Simulation summary

Within PET-MAD-S 1.6 (machine-learned potential), Cd4SSeTe2 (P3m1) is found to have a Voigt–Reuss–Hill shear modulus of 14.79 GPa, a polycrystalline Young's modulus (Hill) of 39.89 GPa, a second-order elastic constant C11 of 65.15 GPa, a second-order elastic constant C12 of 35.26 GPa, a second-order elastic constant C13 of 30.76 GPa and a second-order elastic constant C33 of 72.29 GPa. Rh3Pt6ZnCd2 (C2/m) was studied in MACE-MPA-0 (machine-learned potential), where its Voigt–Reuss–Hill shear modulus equals 72.40 GPa, its polycrystalline Young's modulus (Hill) equals 194.2 GPa, its max. Γ phonon freq. (computed cell) equals 204.0 1/cm, its energy relative to the composition-weighted average of RhPt2Zn and RhPt2Cd in their Cmmm forms equals 4.236 meV atom⁻¹, its Poisson's ratio (Hill) equals 0.341 and its polycrystalline longitudinal sound velocity equals 4.363 km s⁻¹. monoclinic CsKLi2S4Sn2 (Cm) was studied in PET-OMAD-S (machine-learned potential), where its Voigt–Reuss–Hill shear modulus equals 9.38 GPa, its polycrystalline Young's modulus (Hill) equals 23.89 GPa, its max. Γ phonon freq. (computed cell) equals 454.1 1/cm, its Poisson's ratio (Hill) equals 0.274, its polycrystalline longitudinal sound velocity equals 2.974 km s⁻¹ and its speed of sound (shear waves, polycrystal) equals 1.659 km s⁻¹. Within PET-OMAD-S+D3(BJ) (machine-learned potential), trigonal potassium lithium beryllium telluride (KLiBeTe2) (P3m1) is found to have a Voigt–Reuss–Hill shear modulus of 18.49 GPa, a polycrystalline Young's modulus (Hill) of 46.80 GPa, a second-order elastic constant C11 of 60.22 GPa, a second-order elastic constant C12 of 25.89 GPa, a second-order elastic constant C13 of 17.15 GPa and a second-order elastic constant C33 of 59.29 GPa. orthorhombic CdHg4Se3Te2 (Imm2) was studied in SOGGA, where its Voigt–Reuss–Hill shear modulus equals 13.58 GPa, its polycrystalline Young's modulus (Hill) equals 37.27 GPa, its Poisson's ratio (Hill) equals 0.372, its polycrystalline longitudinal sound velocity equals 2.961 km s⁻¹, its speed of sound (shear waves, polycrystal) equals 1.335 km s⁻¹ and its Θ_D (elastic) equals 143.2 K. Within PET-OMat-S+D3(BJ) (machine-learned potential), monoclinic Ga3InS2SeTe (Cm) is found to have a Voigt–Reuss–Hill shear modulus of 15.53 GPa, a polycrystalline Young's modulus (Hill) of 39.40 GPa, a max. Γ phonon freq. (computed cell) of 319.1 1/cm, an energy relative to the composition-weighted average of Ga4TeSeS2 and In4TeSeS2 in their Cm forms of 17.22 meV atom⁻¹ and a Poisson's ratio (Hill) of 0.269. Within MACE-MPA-0 (machine-learned potential), tetragonal Hf2IrAg intermetallic (P4/mmm) is found to have a Voigt–Reuss–Hill shear modulus of 30.17 GPa, a polycrystalline Young's modulus (Hill) of 84.91 GPa, a second-order elastic constant C11 of 227.0 GPa, a second-order elastic constant C12 of 100.0 GPa, a second-order elastic constant C13 of 140.6 GPa and a second-order elastic constant C33 of 160.0 GPa. Within MACE-MPA-0 (machine-learned potential), cubic BNbO4 (F-43m) is found to have a Voigt–Reuss–Hill shear modulus of 29.98 GPa, a polycrystalline Young's modulus (Hill) of 83.13 GPa, a second-order elastic constant C11 of 145.1 GPa, a second-order elastic constant C12 of 110.5 GPa, a second-order elastic constant C44 of 43.35 GPa and a Poisson's ratio (Hill) of 0.387. Within SevenNet-0 (machine-learned potential), tetragonal Cu2LaLuO2Se2 (P4mm) is found to have a Voigt–Reuss–Hill shear modulus of 21.29 GPa, a polycrystalline Young's modulus (Hill) of 58.77 GPa, a second-order elastic constant C11 of 148.4 GPa, a second-order elastic constant C12 of 54.93 GPa, a second-order elastic constant C13 of 57.31 GPa and a second-order elastic constant C33 of 107.5 GPa. monoclinic platinum arsenide (PtAs2) (C2/c) was studied in DFT (PBEsol), where its Voigt–Reuss–Hill shear modulus equals 52.75 GPa, its polycrystalline Young's modulus (Hill) equals 135.3 GPa, its Poisson's ratio (Hill) equals 0.282, its polycrystalline longitudinal sound velocity equals 4.223 km s⁻¹ and its speed of sound (shear waves, polycrystal) equals 2.326 km s⁻¹. Within hybrid DFT (HSE06), tetragonal hafnium manganese phosphide (HfMn3P2) (I4mm) (remark: doubtful) is found to have a Voigt–Reuss–Hill shear modulus of 57.84 GPa, a polycrystalline Young's modulus (Hill) of 147.4 GPa, a second-order elastic constant C11 of 166.8 GPa, a second-order elastic constant C12 of 88.65 GPa, a second-order elastic constant C13 of 73.83 GPa and a second-order elastic constant C33 of 175.0 GPa. trigonal Hg7MgSSe7 (P3m1) was studied in PET-OMAD-S (machine-learned potential), where its Voigt–Reuss–Hill shear modulus equals 12.55 GPa, its polycrystalline Young's modulus (Hill) equals 34.74 GPa, its second-order elastic constant C11 equals 67.57 GPa, its second-order elastic constant C12 equals 44.97 GPa, its second-order elastic constant C13 equals 36.17 GPa and its second-order elastic constant C33 equals 78.18 GPa. Within MACE-MPA-0 (machine-learned potential), Li3Nb3FeOs2Sn3 (Imm2) is found to have a Voigt–Reuss–Hill shear modulus of 74.58 GPa, a polycrystalline Young's modulus (Hill) of 196.1 GPa, a max. Γ phonon freq. (computed cell) of 442.5 1/cm, an energy relative to the composition-weighted average of LiNbFeSn and LiNbOsSn in their F-43m forms of -3.476 meV atom⁻¹, a Poisson's ratio (Hill) of 0.315 and a polycrystalline longitudinal sound velocity of 5.289 km s⁻¹. rhombohedral cadmium aluminum bismuth sulfide (CdAlBiS) (R3m) was studied in DFT (PBEsol), where its Voigt–Reuss–Hill shear modulus equals 19.02 GPa, its polycrystalline Young's modulus (Hill) equals 50.39 GPa, its second-order elastic constant C11 equals 78.08 GPa, its second-order elastic constant C12 equals 35.28 GPa, its second-order elastic constant C13 equals 29.34 GPa and its second-order elastic constant C33 equals 87.93 GPa. Within SevenNet-l3i5 (machine-learned potential), CaRu3B2 (P6/mmm) is found to have a Voigt–Reuss–Hill shear modulus of 78.41 GPa, a polycrystalline Young's modulus (Hill) of 210.2 GPa, a second-order elastic constant C11 of 287.2 GPa, a second-order elastic constant C12 of 185.3 GPa, a second-order elastic constant C13 of 162.1 GPa and a second-order elastic constant C33 of 394.6 GPa. Within PET-OMAD-S (machine-learned potential), B2 PtSc is found to have a Voigt–Reuss–Hill shear modulus of 40.80 GPa, a polycrystalline Young's modulus (Hill) of 111.3 GPa, a second-order elastic constant C11 of 168.4 GPa, a second-order elastic constant C12 of 121.6 GPa, a second-order elastic constant C44 of 59.25 GPa and a max. Γ phonon freq. (computed cell) of 229.9 1/cm. Cu2ZnGeSe2Te2 (Fmm2) was studied in PET-MAD-S 1.6 (machine-learned potential), where its Voigt–Reuss–Hill shear modulus equals 25.63 GPa, its polycrystalline Young's modulus (Hill) equals 66.86 GPa, its Poisson's ratio (Hill) equals 0.304, its polycrystalline longitudinal sound velocity equals 3.982 km s⁻¹, its speed of sound (shear waves, polycrystal) equals 2.111 km s⁻¹ and its Θ_D (elastic) equals 241.9 K. rhombohedral gold indium sulfide (AuInS2) (R-3m) was studied in DFT (PBEsol), where its Voigt–Reuss–Hill shear modulus equals 14.63 GPa, its polycrystalline Young's modulus (Hill) equals 40.89 GPa, its second-order elastic constant C11 equals 74.68 GPa, its second-order elastic constant C12 equals 36.38 GPa and its second-order elastic constant C13 equals 57.37 GPa. tetragonal VPt4 intermetallic (I4/m) was studied in SevenNet-l3i5 (machine-learned potential), where its Voigt–Reuss–Hill shear modulus equals 65.86 GPa, its polycrystalline Young's modulus (Hill) equals 181.1 GPa, its second-order elastic constant C11 equals 321.2 GPa, its second-order elastic constant C12 equals 193.6 GPa, its second-order elastic constant C13 equals 212.2 GPa and its second-order elastic constant C33 equals 289.6 GPa. Within EAM (force field), tetragonal NiCuAl2 intermetallic (I-4m2) (remark: doubtful: it relaxed to a cell whose proportions differ from the given one's by over 8%) is found to have a Voigt–Reuss–Hill shear modulus of 29.46 GPa, a polycrystalline Young's modulus (Hill) of 79.41 GPa, a second-order elastic constant C11 of 124.4 GPa, a second-order elastic constant C12 of 77.50 GPa, a second-order elastic constant C13 of 76.51 GPa and a second-order elastic constant C33 of 89.47 GPa. Within DFT (r2SCAN), monoclinic CaLaO6SbZn (Cm) is found to have a Voigt–Reuss–Hill shear modulus of 54.40 GPa, a polycrystalline Young's modulus (Hill) of 145.7 GPa, a Poisson's ratio (Hill) of 0.339, a polycrystalline longitudinal sound velocity of 6.019 km s⁻¹ and a speed of sound (shear waves, polycrystal) of 2.971 km s⁻¹. hexagonal Ti6AgSn intermetallic (P-6m2) was studied in DFT (PBEsol), where its Voigt–Reuss–Hill shear modulus equals 43.96 GPa, its polycrystalline Young's modulus (Hill) equals 118.1 GPa, its second-order elastic constant C11 equals 189.6 GPa, its second-order elastic constant C12 equals 107.4 GPa, its second-order elastic constant C13 equals 77.48 GPa and its second-order elastic constant C33 equals 228.0 GPa. Within MACE-MPA-0 (machine-learned potential), Mg4Au4GaSn3 (P-43m) is found to have a Voigt–Reuss–Hill shear modulus of 22.58 GPa, a polycrystalline Young's modulus (Hill) of 60.56 GPa, a second-order elastic constant C11 of 85.75 GPa, a second-order elastic constant C12 of 52.50 GPa, a second-order elastic constant C44 of 27.71 GPa and a Poisson's ratio (Hill) of 0.341. monoclinic cesium lead zinc telluride (Cs2PbZn2Te4) (C2/m) was studied in DFT (PBEsol), where its Voigt–Reuss–Hill shear modulus equals 13.20 GPa, its polycrystalline Young's modulus (Hill) equals 33.09 GPa, its Poisson's ratio (Hill) equals 0.253, its polycrystalline longitudinal sound velocity equals 2.619 km s⁻¹ and its speed of sound (shear waves, polycrystal) equals 1.505 km s⁻¹. Mg4Sb2O (I4/mmm) was studied in MACE-MPA-0 (machine-learned potential), where its Voigt–Reuss–Hill shear modulus equals 31.77 GPa, its polycrystalline Young's modulus (Hill) equals 80.60 GPa, its second-order elastic constant C11 equals 98.74 GPa, its second-order elastic constant C12 equals 30.47 GPa, its second-order elastic constant C13 equals 38.88 GPa and its second-order elastic constant C33 equals 110.6 GPa. Within DFT (PBEsol), monoclinic AlAs2Ga2Sb (Cm) is found to have a Voigt–Reuss–Hill shear modulus of 37.24 GPa, a polycrystalline Young's modulus (Hill) of 93.39 GPa, a Poisson's ratio (Hill) of 0.254, a Vickers hardness predicted by an empirical model of 5.623 GPa and a polycrystalline longitudinal sound velocity of 4.794 km s⁻¹. hexagonal Ti3Pt2NiGa3 intermetallic (P-62m) was studied in PET-OMat-S (machine-learned potential), where its Voigt–Reuss–Hill shear modulus equals 68.15 GPa, its polycrystalline Young's modulus (Hill) equals 176.8 GPa, its second-order elastic constant C11 equals 253.1 GPa, its second-order elastic constant C12 equals 107.3 GPa, its second-order elastic constant C13 equals 118.3 GPa and its second-order elastic constant C33 equals 154.4 GPa. Ba2GaTaO6 (Fm-3m) was studied in MACE-MPA-0+D3(BJ) (machine-learned potential), where its Voigt–Reuss–Hill shear modulus equals 85.20 GPa, its polycrystalline Young's modulus (Hill) equals 216.0 GPa, its second-order elastic constant C11 equals 234.8 GPa, its second-order elastic constant C12 equals 114.7 GPa, its second-order elastic constant C44 equals 107.7 GPa and its Poisson's ratio (Hill) equals 0.267. Within PET-OMat-S (machine-learned potential), monoclinic cesium gold aluminum hydride (Cs2AuAlH6) (Cm) is found to have a Voigt–Reuss–Hill shear modulus of 3.37 GPa, a polycrystalline Young's modulus (Hill) of 8.78 GPa, a Poisson's ratio (Hill) of 0.303, a polycrystalline longitudinal sound velocity of 1.800 km s⁻¹, a speed of sound (shear waves, polycrystal) of 0.956 km s⁻¹ and a Θ_D (elastic) of 112.9 K. cubic Ga6O12Sr4Te (I-43m) was studied in MACE-MPA-0 (machine-learned potential), where its Voigt–Reuss–Hill shear modulus equals 19.15 GPa, its polycrystalline Young's modulus (Hill) equals 52.26 GPa, its second-order elastic constant C11 equals 83.33 GPa, its second-order elastic constant C12 equals 54.70 GPa, its second-order elastic constant C44 equals 23.27 GPa and its Poisson's ratio (Hill) equals 0.364. Within PET-OMAD-S (machine-learned potential), B12AsP (R3m) is found to have a Voigt–Reuss–Hill shear modulus of 166.8 GPa, a polycrystalline Young's modulus (Hill) of 379.1 GPa, a max. Γ phonon freq. (computed cell) of 976.2 1/cm, an energy relative to the composition-weighted average of B6P and B6As in their R-3m forms of 4.171 meV atom⁻¹, a Poisson's ratio (Hill) of 0.136 and a polycrystalline longitudinal sound velocity of 11.25 km s⁻¹. cubic lithium copper titanium sulfide (LiCu3TiS4) (P-43m) was studied in PET-MAD-S 1.6 (machine-learned potential), where its Voigt–Reuss–Hill shear modulus equals 28.43 GPa, its polycrystalline Young's modulus (Hill) equals 72.83 GPa, its second-order elastic constant C11 equals 104.1 GPa, its second-order elastic constant C12 equals 31.04 GPa, its second-order elastic constant C44 equals 24.03 GPa and its Poisson's ratio (Hill) equals 0.281.